{"compound": "zinc sulphide", "space_group": "P3m1, No. 156", "system": "C at the S position (site 8 of 8), 1 in every 24 substituted", "method": "r2SCAN meta-GGA", "remark": "doubtful: the moment doesn't fit the electron count, so bands are partly filled on this k-mesh", "total spin magnetic moment of the cell [μB]": 1.75, "highest spin moment of any atom [μB]": 0.728}
{"compound": "In₅NP₂As₂", "space_group": "Cm, No. 8", "system": "neutral In vacancy defect (site 3 of 5), 30-atom supercell", "method": "DFT (PBEsol)", "remark": "doubtful", "total spin magnetic moment of the cell [μB]": 0.455, "highest spin moment of any atom [μB]": 0.030}
{"compound": "CaGe2O5", "space_group": "P-1", "system": "As substituting for Ge (site 3 of 3), 1 in 8", "method": "mBEEF", "total spin magnetic moment of the cell [μB]": 1, "highest spin moment of any atom [μB]": 0.253}
{"compound": "K₂Li₂ZrTe₄", "space_group": "C222, No. 21", "system": "Nb at the Zr position, 1 in every 4 substituted", "method": "r2SCAN meta-GGA", "total spin magnetic moment of the cell [μB]": 1, "highest spin moment of any atom [μB]": 0.729}
{"compound": "magnesium ferrite", "space_group": "P2/m, No. 10", "system": "Cd at the Fe position, 1 in every 8 substituted", "method": "r2SCAN meta-GGA", "total spin magnetic moment of the cell [μB]": 4.001, "highest spin moment of any atom [μB]": 3.850}
{"compound": "Cd₅Zn₃S₆Te₂", "space_group": "R3m, No. 160", "system": "neutral Te vacancy defect (site 1 of 2), 48-atom supercell", "method": "r2SCAN meta-GGA", "remark": "doubtful", "total spin magnetic moment of the cell [μB]": 0.201, "highest spin moment of any atom [μB]": 0.050}
{"compound": "TiVO₄", "space_group": "Pca2₁, No. 29", "system": "Fe at the vanadium position, 1 in every 8 substituted", "method": "r2SCAN meta-GGA", "total spin magnetic moment of the cell [μB]": 11, "highest spin moment of any atom [μB]": 3.989}
{"compound": "Hf₃Sn₂S₇Se₃", "space_group": "P3m1, No. 156", "system": "P at the Se position (site 3 of 3), 1 in every 9 substituted", "method": "HSE06+D3(BJ)", "remark": "doubtful: the k-mesh, or the interpolation on it, may be too coarse", "total spin magnetic moment of the cell [μB]": 0.000, "highest spin moment of any atom [μB]": 0.000}
{"compound": "CsAcTe₂", "space_group": "R3̄m, No. 166", "system": "Sb at the Te position, 12.5% Sb doping", "method": "DFT (PBEsol)", "total spin magnetic moment of the cell [μB]": 0.992, "highest spin moment of any atom [μB]": 0.455}
{"compound": "RbMgBi", "space_group": "P4/nmm, No. 129", "system": "neutral Mg vacancy defect, 24-atom supercell", "method": "r2SCAN meta-GGA", "remark": "doubtful: the moment doesn't fit the electron count, so bands are partly filled on this k-mesh", "total spin magnetic moment of the cell [μB]": 1.111, "highest spin moment of any atom [μB]": 0.158}
{"compound": "HgCN2", "space_group": "P21/c", "system": "Cu substituting for Hg, 1 in 8", "method": "DFT-LDA", "total spin magnetic moment of the cell [μB]": 1, "highest spin moment of any atom [μB]": 0.433}
{"compound": "MgPbSSe", "space_group": "P6̄m2, No. 187", "system": "P at the S position (next to 6 Mg), 1 in every 8 substituted", "method": "HSE06 hybrid DFT", "remark": "doubtful", "total spin magnetic moment of the cell [μB]": 0.500, "highest spin moment of any atom [μB]": 0.168}
{"compound": "GaAl₇N₈", "space_group": "Fmm2, No. 42", "system": "neutral Al vacancy defect (site 3 of 4), 48-atom supercell", "method": "AM05", "remark": "doubtful: the moment doesn't fit the electron count, so bands are partly filled on this k-mesh", "total spin magnetic moment of the cell [μB]": 0.538, "highest spin moment of any atom [μB]": 0.047}
{"compound": "Ni₃In", "space_group": "P6₃/mmc, No. 194", "system": "Rh at the In position, 1 in every 6 substituted", "method": "HSE06 hybrid DFT", "remark": "doubtful", "total spin magnetic moment of the cell [μB]": 10.44}
{"compound": "Cu2Ti3O8", "space_group": "C2/m", "system": "Nb substituting for Ti (site 1 of 2), 1 in 6", "method": "EV93", "remark": "not the ground state", "total spin magnetic moment of the cell [μB]": 2.995, "highest spin moment of any atom [μB]": 0.523}
{"compound": "gamma-nickel(II) orthosilicate", "system": "Re at the Si position, 1 in every 8 substituted", "method": "HSE06 hybrid DFT", "remark": "doubtful", "total spin magnetic moment of the cell [μB]": 29, "highest spin moment of any atom [μB]": 2.084}
{"compound": "cubic BaZrO3", "space_group": "Pm-3m", "system": "Cr substituting for Zr, 25% Cr", "method": "DFT (PBEsol)", "total spin magnetic moment of the cell [μB]": 2, "highest spin moment of any atom [μB]": 1.734}
{"compound": "monoclinic NaOH", "space_group": "P21/m", "system": "Mg substituting for Na, 1 in 8", "method": "DFT-LDA", "remark": "doubtful", "total spin magnetic moment of the cell [μB]": 0.072, "highest spin moment of any atom [μB]": 0.010}
{"compound": "Te₄O₉", "space_group": "R3̄, No. 148", "system": "I at the Te position (6-fold site), 1 in every 8 substituted", "method": "r2SCAN+D3(BJ)", "total spin magnetic moment of the cell [μB]": 0.999, "highest spin moment of any atom [μB]": 0.145}
{"compound": "TlZnCl3", "space_group": "Cc", "system": "neutral Cl vacancy (site 1 of 3), 30-atom cell", "method": "r2SCAN meta-GGA", "total spin magnetic moment of the cell [μB]": 1, "highest spin moment of any atom [μB]": 0.183}
{"compound": "Rb₃RhH₆", "space_group": "Fm3̄m, No. 225", "system": "Sr at the Rb position (6-fold site), 1 in every 12 substituted", "method": "DFT (PBEsol)", "remark": "doubtful", "total spin magnetic moment of the cell [μB]": 0.407, "highest spin moment of any atom [μB]": 0.035}
{"compound": "TlAlI₄", "space_group": "P2₁/c, No. 14", "system": "neutral I vacancy defect (site 2 of 4), 24-atom supercell", "method": "r2SCAN meta-GGA", "total spin magnetic moment of the cell [μB]": 1, "highest spin moment of any atom [μB]": 0.321}
{"compound": "Mn₄CrSe₈", "space_group": "R3̄m, No. 166", "system": "Co at the Mn position (site 1 of 2), 1 in every 8 substituted", "method": "HISS", "total spin magnetic moment of the cell [μB]": 32, "highest spin moment of any atom [μB]": 4.513}
{"compound": "SrMnTeO₆", "space_group": "P312, No. 149", "system": "neutral interstitial Kr atom, 27-atom supercell", "method": "mTASK", "total spin magnetic moment of the cell [μB]": 9, "highest spin moment of any atom [μB]": 3.221}
{"compound": "thallous iodate", "space_group": "R3m, No. 160", "system": "neutral I vacancy defect, 45-atom supercell", "method": "TASK", "total spin magnetic moment of the cell [μB]": 0.997, "highest spin moment of any atom [μB]": 0.333}
{"compound": "chalcopyrite zinc tin phosphide", "space_group": "I4̄2d, No. 122", "system": "Hf at the Zn position, 1 in every 8 substituted", "method": "HSE06 hybrid DFT", "remark": "doubtful", "total spin magnetic moment of the cell [μB]": 0.000}
{"compound": "rutile germania", "space_group": "P4₂/mnm, No. 136", "system": "B at the Ge position, 25% B doping", "method": "DFT-LDA", "remark": "doubtful: the moment doesn't fit the electron count, so bands are partly filled on this k-mesh", "total spin magnetic moment of the cell [μB]": 0.819, "highest spin moment of any atom [μB]": 0.165}
{"compound": "cesium hexachlorozirconate", "space_group": "Fm3̄m, No. 225", "system": "neutral Cs vacancy defect, 36-atom supercell", "method": "DD-PBE0", "total spin magnetic moment of the cell [μB]": 1, "highest spin moment of any atom [μB]": 0.038}
{"compound": "RbKTeF6", "space_group": "P3", "system": "neutral Cu interstitial, 27-atom cell", "method": "DFT (PBEsol)", "total spin magnetic moment of the cell [μB]": 1, "highest spin moment of any atom [μB]": 0.424}
{"compound": "In₆NPAs₄", "space_group": "C2, No. 5", "system": "Fe at the In position (site 3 of 3), 1 in every 24 substituted", "method": "r2SCAN meta-GGA", "remark": "doubtful: the moment doesn't fit the electron count, so bands are partly filled on this k-mesh", "total spin magnetic moment of the cell [μB]": 4.75, "highest spin moment of any atom [μB]": 3.467}
{"compound": "SrIn₂N₂", "space_group": "P6₃/mmc, No. 194", "system": "neutral In vacancy defect, 40-atom supercell", "method": "r2SCAN meta-GGA", "total spin magnetic moment of the cell [μB]": 1, "highest spin moment of any atom [μB]": 0.331}
{"compound": "MgZn₂WO₆", "space_group": "R3, No. 146", "system": "In at the Zn position (3-fold site), 1 in every 8 substituted", "method": "optB86b-vdW", "remark": "doubtful: the moment doesn't fit the electron count, so bands are partly filled on this k-mesh", "total spin magnetic moment of the cell [μB]": 0.846, "highest spin moment of any atom [μB]": 0.215}